- clean Si(100) p(2×2) with asymmetric dimers, etch step CHF3(g) → CHF2 (on 1 Si) + F (on 1 Si) (CHF3 breaking its C-F bond), 1.18 nm² cell: HSE06-D3(BJ)//r2SCAN+rVV10 (remark: not checked against measurements; its electronic state is in doubt) ΔE (separated reactants → product, best site) -2.64 eV
- silanol-terminated SiO<sub>2</sub> (α-cristobalite, (101) face) with 4.9 single ≡Si–OH sites per nm², O atom (in CH3Cl2HfO; bonded to C and Hf; accepting an H bond from O) of the adsorbed product of the step O-HfCl3* + MeOH → O-HfCl2(OMe)* + HCl (earlier: HfCl4 binds at O-H and loses Cl as HCl), coverage 0.61 per nm²: PBEsol ΔSCF on r2SCAN+rVV10 geometries (remark: not checked against measurements; the product may have lower forms) O 1s CLS (ref. O bonded to H and C in MeOH gas) -1.64 eV
- InGaZnO<sub>4</sub> (amorphous), Zn atom (with a share of the trapped electrons; neighbours O at 1.93, 1.99 and 2.12 Å; nearest metal In at 2.69 Å; 2.92 Å from the defect) at interstitial H (charge -1; as a hydroxyl; nearest metals Ga at 2.5 Å, In at 2.6 Å, Zn at 2.8 Å, Zn at 2.9 Å and In at 3.1 Å): DFT (r2SCAN) (remark: not checked against measurements; a learned potential made the glass; it may ionize in a larger cell; metals trap two of the electrons, and in HSE06 such forms are almost never as stable as charge +1; without the cell's charged background, about 0.2 eV higher per unit of positive charge; with the core hole its sign may differ) Zn 1s binding energy shift in the initial-state approximation, relative to the Zn mean in the pristine film 0.55 eV, initial-state zinc 1s core-electron binding energy minus that of the same atom without the defect 0.70 eV
- amorphous oxide of In and Zn in the atomic ratio 1:1, Zn atom (bonded to 4 O; 3.44 Å from the defect) at interstitial H (charge -1; as a hydroxyl; nearest metals Zn at 2.2 Å, Zn at 2.4 Å, In at 2.6 Å, In at 2.6 Å and In at 2.7 Å): LAK on r2SCAN geometries (remark: such values missed their lab check; a learned potential made the glass; metals trap two of the electrons, and in HSE06 such forms are almost never as stable as charge +1; includes a lasting rearrangement of the glass) ⁶⁷Zn C_Q 16.5 MHz